Q: What does r2SCAN+rVV10 give for the reaction La(PEt3)* + PEt3(g) → La(PEt3)2* at a top La atom (originally bonded to 8 Cl) on LaCl3(10-10) (1.96 nm² cell) (remark: not checked against measurements; a state may be metastable)?
A: The reaction energy of the ligand's uptake is -0.35 eV.